* 4H-SiC(0001), with one H on each top Si atom, C atom (in CHF2; bonded to H and 2 F, and to Si of the surface) of reacted CF2 (turned into CHF2 (with H from the slab, on Si)), coverage 1.02 per nm²: PBEsol ΔSCF on r2SCAN+rVV10 geometries (remark: other products may be lower) core-level C 1s binding energy (from the vacuum level of the adsorbate-free surface, calibrated to one measured line) 293.35 eV, core-level C 1s binding-energy shift (relative to the substrate's own line) 5.19 eV
* bare RuAl (110) substrate, C atom (bonded to 3 H and Si; one of 3 alike) of intact adsorbed SiMe3(OH), at a coverage of 1.00/nm²: r2SCAN ΔSCF on r2SCAN+rVV10 geometries (remark: its lab check passed, but had no case like this; the hole is probably overscreened in this small cell; a charge-transfer final state, so the main line may lie higher) core-level C 1s binding energy (from the Fermi level, calibrated to one measured line) 285.30 eV
* bare MgO (100) substrate, C atom (bonded to 2 C and N) of intact adsorbed aniline, at a coverage of 0.71/nm²: PBEsol ΔSCF on r2SCAN+rVV10 geometries core-level C 1s binding energy (from the vacuum level of the adsorbate-free surface, calibrated to one measured line) 291.02 eV
* OH/H-terminated Si(100)-(2×1) (one of each per dimer, all OH on the same side of the dimer row), C atom (bonded to 3 H and C; one of 2 alike) of intact adsorbed AlMe2(OiPr), at a coverage of 0.85/nm²: r2SCAN ΔSCF on r2SCAN+rVV10 geometries (remark: its lab check passed, but had no case like this) core-level C 1s binding energy (from the vacuum level of the adsorbate-free surface, calibrated to one measured line) 288.98 eV
* aminated monoclinic HfO₂(001) with 3.8 × 10¹⁴ cm⁻² bridging NH₂ and 3.8 × 10¹⁴ cm⁻² bridging OH, C atom (in C6H18HfN3; bonded to 3 H and N; one of 6 alike) of the adsorbed product of the step N-H* + Hf(NMe2)4 → N-Hf(NMe2)3* + HNMe2, at a coverage of 0.95/nm²: PBEsol ΔSCF on r2SCAN+rVV10 geometries (remark: its lab check passed, but had no case like this; the surface is metastable, as it has a lower form; the product may have lower forms) core-level C 1s binding energy (from the vacuum level of the adsorbate-free surface, calibrated to one measured line) 289.69 eV
* Ru(0001) with one hcp-bound O atom per four top-layer Ru atoms (2×2 periodicity), C atom (in C10H9Ru; bonded to H, 2 C and Ru, and to Ru of the surface) of the adsorbed product of the step RuCp2 → C10H9Ru* + H* (RuCp2 dissociates at a C-H bond of a ring), at a coverage of 0.99/nm²: r2SCAN ΔSCF on r2SCAN+rVV10 geometries (remark: its lab check passed, but had no case like this; the product may have lower forms) core-level C 1s binding energy (from the Fermi level, calibrated to one measured line) 284.34 eV
* gaseous tetrakis(ethylmethylamido)tin (Sn(NEtMe)4), C atom (bonded to 3 H and C; one of 4 alike), isolated, in vacuum: HSE06 ΔSCF on r2SCAN+rVV10 geometries core-level C 1s binding energy (from the vacuum level, calibrated to one measured line) 290.06 eV, core-level C 1s binding-energy shift (relative to C bonded to 4 H in gaseous CH4) -0.78 eV
* Al(111) (clean surface), C atom (bonded to 3 H and N; one of 2 alike) of intact adsorbed SiMe3(NMe2), at a coverage of 0.91/nm²: r2SCAN ΔSCF on r2SCAN+rVV10 geometries (remark: its lab check passed, but had no case like this; the hole is probably overscreened in this small cell) core-level C 1s binding energy (from the Fermi level, calibrated to one measured line) 286.46 eV